cinnabar-type mercuric selenide by r2SCAN+rVV10 -> Bader volume averaged over Hg sites 24.8 Å³, Bader volume averaged over Se sites 27.4 Å³
HfRuSn (P-62m, no. 189) by r²SCAN -> Bader volume averaged over Hf sites 14.1 Å³, Bader volume averaged over Ru sites 21.2 Å³, Bader volume averaged over Sn sites 19.9 Å³
Y3Cu4Zn2 (Amm2, no. 38) by r²SCAN -> Bader volume averaged over Y sites 15.9 Å³, Bader volume averaged over Cu sites 19.7 Å³, Bader volume averaged over Zn sites 19.0 Å³
Zn2PdO4 (P4122, no. 91) by r²SCAN -> Bader volume averaged over Zn sites 9.7 Å³, Bader volume averaged over Pd sites 10.8 Å³, Bader volume averaged over O sites 11.6 Å³
ordered Ba0.5Sr0.5Sb (Cm, no. 8) by r2SCAN+rVV10 -> Bader volume averaged over Ba sites 29.4 Å³, Bader volume averaged over Sr sites 22.4 Å³, Bader volume averaged over Sb sites 48.5 Å³
Ni6CuAl (P4/mmm, no. 123) by r²SCAN -> Bader volume averaged over Ni sites 11.9 Å³, Bader volume averaged over Cu sites 10.5 Å³, Bader volume averaged over Al sites 4.8 Å³
K2NaAlSb2 (Ibam) by r2SCAN+rVV10 -> Bader volume averaged over K sites 24.7 Å³, Bader volume averaged over Na sites 10.3 Å³, Bader volume averaged over Al sites 11.4 Å³, Bader volume averaged over Sb sites 60.0 Å³
Y2AuAl2 (P4/mbm) by r²SCAN -> Bader volume averaged over Y sites 17.4 Å³, Bader volume averaged over Au sites 36.4 Å³, Bader volume averaged over Al sites 19.5 Å³
CdVF6 (P-1) by r2SCAN+U -> Bader volume averaged over Cd sites 14.3 Å³, Bader volume averaged over V sites 6.4 Å³, Bader volume averaged over F sites 14.8 Å³
La6InGa5 (Immm, no. 71) by r²SCAN -> Bader volume averaged over La sites 25.1 Å³, Bader volume averaged over In sites 32.5 Å³, Bader volume averaged over Ga sites 29.6 Å³
Co3Mn3Sb2O16 (P1, no. 1) by r2SCAN+U -> Bader volume averaged over Co sites 7.1 Å³, Bader volume averaged over Mn sites 6.7 Å³, Bader volume averaged over Sb sites 9.2 Å³, Bader volume averaged over O sites 12.1 Å³
KBeCrS3 (Cmcm, no. 63) by r²SCAN -> Bader volume averaged over K sites 20.4 Å³, Bader volume averaged over Be sites 2.0 Å³, Bader volume averaged over Cr sites 9.7 Å³, Bader volume averaged over S sites 28.3 Å³
BaLaAgTe3 (P21/m) by r2SCAN+rVV10 -> Bader volume averaged over Ag sites 22.1 Å³, Bader volume averaged over Ba sites 28.9 Å³, Bader volume averaged over La sites 23.3 Å³, Bader volume averaged over Te sites 45.9 Å³
HfCoPd2 (P4/mmm, no. 123) by r²SCAN -> Bader volume averaged over Hf sites 12.4 Å³, Bader volume averaged over Co sites 13.1 Å³, Bader volume averaged over Pd sites 17.1 Å³
gallium trifluoride (GaF3) (Fd-3m, no. 227) by r²SCAN -> Bader volume averaged over Ga sites 6.4 Å³, Bader volume averaged over F sites 14.2 Å³
C10H8Br2CdCl2N2 (P21/c, no. 14) by r2SCAN+rVV10 -> Bader volume averaged over N sites 13.8 Å³, Bader volume averaged over H sites 6.1 Å³, Bader volume averaged over Cd sites 16.2 Å³, Bader volume averaged over C sites 10.4 Å³, Bader volume averaged over Br sites 35.5 Å³, Bader volume averaged over Cl sites 31.6 Å³
In3Ga8Sn3 (Immm, no. 71) by r²SCAN -> Bader volume averaged over In sites 25.2 Å³, Bader volume averaged over Ga sites 19.9 Å³, Bader volume averaged over Sn sites 26.7 Å³
Rb2AgTaS4 (Fddd, no. 70) by r2SCAN+rVV10 -> Bader volume averaged over Rb sites 28.7 Å³, Bader volume averaged over Ag sites 22.1 Å³, Bader volume averaged over Ta sites 14.1 Å³, Bader volume averaged over S sites 34.5 Å³
Ba4AuAsO (Cmcm) by r2SCAN+rVV10 -> Bader volume averaged over Ba sites 29.1 Å³, Bader volume averaged over Au sites 48.0 Å³, Bader volume averaged over As sites 47.4 Å³, Bader volume averaged over O sites 15.8 Å³
ordered Mg0.75Cd0.25Po (P-43m, no. 215) by r2SCAN+rVV10 -> Bader volume averaged over Mg sites 8.3 Å³, Bader volume averaged over Cd sites 26.4 Å³, Bader volume averaged over Po sites 60.5 Å³
MgRh4Zn2Ga (P4/mmm, no. 123) by r²SCAN -> Bader volume averaged over Mg sites 4.9 Å³, Bader volume averaged over Rh sites 17.8 Å³, Bader volume averaged over Zn sites 11.0 Å³, Bader volume averaged over Ga sites 10.9 Å³
LaPdAs (P63/mmc) by r²SCAN -> Bader volume averaged over La sites 21.4 Å³, Bader volume averaged over Pd sites 21.7 Å³, Bader volume averaged over As sites 24.2 Å³
Yb5Ni4Sn10 (P4/mbm, no. 127) by r²SCAN -> Bader volume averaged over Yb sites 17.4 Å³, Bader volume averaged over Ni sites 16.7 Å³, Bader volume averaged over Sn sites 27.0 Å³
IrSn2 (Cmce, no. 64) by r²SCAN -> Bader volume averaged over Ir sites 22.5 Å³, Bader volume averaged over Sn sites 19.6 Å³